Formula & Space group & System & Functional & Remark & Result \\
\hline
Li2In2STe3 & C2 & - & r²SCAN+D3(BJ)-ATM & - & direction-averaged hole mass m$_h$ (harmonic mean) 0.408 mₑ \\
MgTiRhIn & F-43m & - & TM & - & direction-averaged hole mass m$_h$ (harmonic mean) 0.941 mₑ \\
monoclinic Zr$_2$PbGeS$_6$Se$_2$ & Cm, no. 8 & - & vdW-DF3-opt1 & - & direction-averaged hole mass m$_h$ (harmonic mean) 0.414 mₑ \\
tetragonal YInP$_2$O$_8$ & I$\bar{4}$m2, no. 119 & - & LDA & - & direction-averaged hole mass m$_h$ (harmonic mean) 2.586 mₑ; Hill shear modulus 66.26 GPa; Young's modulus (Voigt–Reuss–Hill average) 175.2 GPa; Γ-point frequency of the computational cell's topmost phonon branch 1080 1/cm; ν$_{VRH}$ 0.322; longitudinal sound velocity v$_l$ (polycrystalline) 7.181 km/s \\
tetragonal BeHgSn$_2$As$_4$ & I$\bar{4}$2m, no. 121 & - & LMBJ & - & direction-averaged hole mass m$_h$ (harmonic mean) 0.098 mₑ \\
Pb2AlNbO6 & Fm-3m & - & PBEsol & - & direction-averaged hole mass m$_h$ (harmonic mean) 0.424 mₑ; Hill shear modulus 95.47 GPa; Young's modulus (Voigt–Reuss–Hill average) 244.4 GPa; single-crystal elastic constant C11 291.8 GPa; single-crystal elastic constant C12 131.8 GPa; single-crystal elastic constant C44 107.5 GPa \\
orthorhombic Na$_2$BeS$_2$ & Ibam, no. 72 & - & r²SCAN & - & direction-averaged hole mass m$_h$ (harmonic mean) 2.184 mₑ \\
yttrium bismuth copper oxide YBiCu2O4 & #187 & 2 + 2 superlattice & PBEsol & - & direction-averaged hole mass m$_h$ (harmonic mean) 2.507 mₑ; median energy of optical excitations 4.914 eV \\
tetragonal Cs$_2$BaCl$_2$Br$_2$ & I4/mmm, no. 139 & - & LDA & doubtful & direction-averaged hole mass m$_h$ (harmonic mean) 3.176 mₑ \\
orthorhombic K$_2$VCl$_3$F & Immm, no. 71 & - & MS1 & not the ground state & direction-averaged hole mass m$_h$ (harmonic mean) 2.472 mₑ; largest local magnetic moment (spin contribution) 2.666 μ_B \\
CdZn4Se3Te2 & Imm2 & - & r²SCAN & - & direction-averaged hole mass m$_h$ (harmonic mean) 0.268 mₑ \\
rhombohedral MgB$_2$GeO$_6$ & R$\bar{3}$, no. 148 & - & PBEsol & - & direction-averaged hole mass m$_h$ (harmonic mean) 1.407 mₑ; Hill shear modulus 100.3 GPa; Young's modulus (Voigt–Reuss–Hill average) 249.3 GPa; single-crystal elastic constant C11 392.5 GPa; single-crystal elastic constant C12 110.4 GPa \\
trigonal KLaPbF$_6$ & P3, no. 143 & - & r²SCAN & - & direction-averaged hole mass m$_h$ (harmonic mean) 2.648 mₑ \\
orthorhombic Na$_3$VS$_2$Se$_2$ & Cmm2, no. 35 & - & r²SCAN & doubtful & direction-averaged hole mass m$_h$ (harmonic mean) 4.325 mₑ \\
CsIrS2 & No. 166 & - & LDA & - & direction-averaged hole mass m$_h$ (harmonic mean) 0.758 mₑ \\
triclinic CuAgCdSiSe$_2$Te$_2$ & P1, no. 1 & - & HLE16 & doubtful & direction-averaged hole mass m$_h$ (harmonic mean) 0.474 mₑ \\
trigonal lithium fluorosilicate & P$\bar{3}$1m, no. 162 & - & HSE06 & doubtful & direction-averaged hole mass m$_h$ (harmonic mean) 4.026 mₑ \\
hexagonal CaZnOTe & P6$_3$mc, no. 186 & - & MS0 & - & direction-averaged hole mass m$_h$ (harmonic mean) 0.303 mₑ \\
monoclinic Pb$_4$Se$_2$STe & Pm, no. 6 & - & PBEsol & - & direction-averaged hole mass m$_h$ (harmonic mean) 0.306 mₑ \\
RbCdSbBr3Cl3 & P1 & - & OFR2 & doubtful & direction-averaged hole mass m$_h$ (harmonic mean) 2.769 mₑ \\
rhombohedral BaSrPCl & R3m, no. 160 & - & PBEsol+D3(BJ) & doubtful & direction-averaged hole mass m$_h$ (harmonic mean) 0.779 mₑ \\
orthorhombic BaCdLa$_2$O$_5$ & Immm, no. 71 & - & OFR2 & - & direction-averaged hole mass m$_h$ (harmonic mean) 1.056 mₑ \\
monoclinic AlGa$_4$Sb$_2$As$_3$ & Cm, no. 8 & - & r²SCAN & - & direction-averaged hole mass m$_h$ (harmonic mean) 0.120 mₑ; Γ-point frequency of the computational cell's topmost phonon branch 352.2 1/cm; excess enthalpy over a mechanical mixture of Cm Al$_5$Sb$_2$As$_3$ and Cm Ga$_5$Sb$_2$As$_3$ -2.513 meV per atom \\
tetragonal B$_7$N$_4$As$_3$ & I$\bar{4}$m2, no. 119 & - & SCAN+rVV10 & doubtful: the gap is so narrow that the bands may be inverted & direction-averaged hole mass m$_h$ (harmonic mean) 0.257 mₑ \\
Na2ZnSnSe3S & Cm & - & r²SCAN & doubtful & direction-averaged hole mass m$_h$ (harmonic mean) 1.094 mₑ \\
monoclinic In$_2$AlGaS$_4$ & C2, no. 5 & - & PBEsol & - & direction-averaged hole mass m$_h$ (harmonic mean) 1.129 mₑ; Hill shear modulus 8.40 GPa; Young's modulus (Voigt–Reuss–Hill average) 19.00 GPa; Γ-point frequency of the computational cell's topmost phonon branch 454.9 1/cm; excess enthalpy over a mechanical mixture of C2 InAlS$_2$ and C2 InGaS$_2$ 0.228 meV per atom; ν$_{VRH}$ 0.131 \\
orthorhombic Li$_2$SnSe$_3$ & Imm2, no. 44 & - & r²SCAN & - & direction-averaged hole mass m$_h$ (harmonic mean) 1.130 mₑ \\
cubic ScGaF$_6$ & Fm$\bar{3}$m, no. 225 & - & SOGGA11 & doubtful & direction-averaged hole mass m$_h$ (harmonic mean) 4.129 mₑ \\
monoclinic YSc$_2$AlInN$_5$ & Cm, no. 8 & - & MVS & - & direction-averaged hole mass m$_h$ (harmonic mean) 0.554 mₑ \\
triclinic CsMgBeF$_5$ & P1, no. 1 & - & r²SCAN & doubtful & direction-averaged hole mass m$_h$ (harmonic mean) 5.923 mₑ \\
Ag2HfBr5Cl & Cm & - & r²SCAN+D3(BJ) & doubtful & direction-averaged hole mass m$_h$ (harmonic mean) 1.711 mₑ \\
trigonal MgCdZn$_4$O$_6$ & P3m1, no. 156 & - & r²SCAN & - & direction-averaged hole mass m$_h$ (harmonic mean) 0.863 mₑ \\